{"formula": "α-LiH2N", "case": "neutral Li vacancy (V_Li) (14-fold site), 32-atom cell", "xc": "DFT (LDA)", "total spin moment ms of the cell [μ_B]": 1, "largest atomic spin magnetic moment [μ_B]": 0.096}
{"formula": "In3 P1 Sb2 (010) surface", "sg": "Imm2, #44", "case": "20.1 Å film", "xc": "DFT-PBEsol", "⟨dNN⟩ [angstrom]": 2.637, "height difference between the highest and lowest nuclei in the film [angstrom]": 18.35, "min. internuclear distance [angstrom]": 2.523}